First-principles data

According to revTPSS, SnNb2O6 [C2/c] (-3.6% uniaxial strain along [100], other dimensions held) has a calculated minimum vertical band gap of 1.651 eV.